Calculated properties

When Si(nPr)(OMe)3 adsorbed on amorphous SiO2 with 4.1 Si-CH3 per nm² (molecular adsorbate, areal density 0.69 nm⁻²) is calculated with r2SCAN+rVV10 (remark: one small patch, and a learned potential made the glass), the deformation energy of the surface is 0.02 eV, the deformation energy of the adsorbate is 0.02 eV, the interaction energy of the deformed adsorbate and surface is -0.75 eV and the nonlocal dispersion term of the adsorption energy is -0.49 eV.
We ran r2SCAN with HSE06 band edges on interstitial Cu in rutile SnO₂ (space group No. 136) (remark: a lower state may be missing; less sure for a partly filled d or f shell; the host's gap may be too narrow) and found that its transition level above valence band (+2/+1) is 2.21 eV and its transition level below conduction band (+2/+1) is 0.64 eV.